Formula & System & Theory & Remark & Result \\
\hline
non-crystalline HfO$_2$ carrying 6.7 OH per nm² of surface & Cl atom (bonded to Hf of the surface) of reacted WCl6 (split into Cl5W (on Hf and O) and Cl (on Hf)), θ = 0.84 nm⁻² & HSE06 ΔSCF on r2SCAN+rVV10 geometries & not checked against measurements; one small patch, and a learned potential made the glass; other products may be lower & Cl 2p3/2 XPS chemical shift referenced to the Cl atom bonded to W in the free WCl$_6$ molecule -3.11 eV \\
bare Cu(111) surface & Cl atom (bonded to 3 Cu of the surface; one of 2 alike) of the adsorbed product of the step MoCl4* → MoCl3* + Cl* (earlier: MoCl5 dissociates at its bond to Cl), θ = 1.14 nm⁻² & RPBE ΔSCF on r2SCAN+rVV10 geometries & not checked against measurements; the product may have lower forms & Cl 2p3/2 binding energy shift relative to Cl bonded to H in gas-phase HCl (work function of the adsorbate-free surface added) -4.43 eV \\